| compound | symmetry | method | result |
|---|---|---|---|
| HfMn2Sb2 | I4/mmm, No. 139 | r2SCAN | elastic constant C13 56.67 GPa; elastic constant C33 120.4 GPa; elastic constant C44 26.19 GPa; largest spin moment on one atom 3.670 μB; Poisson's ratio (Hill average) 0.363 |
| Fe2Pt5Ni3 | C2/m, No. 12 | EAM (force field) | shear modulus (Hill average) 49.34 GPa; Young's modulus (Hill average) 137.4 GPa; Poisson's ratio (Hill average) 0.392; longitudinal speed of sound in a polycrystal 4.101 km/s; transverse speed of sound in a polycrystal 1.728 km/s; elastic Debye temperature 249.4 K |
| SnSi3C2Ge2 | P-4m2, No. 115 | PBEsol | volume 16.1 Å³/atom |
| As2TeO6 | Cmce | PBEsol | hole mass (harmonic mean over directions) 3.109 m_e; median energy of the optical transitions 6.808 eV |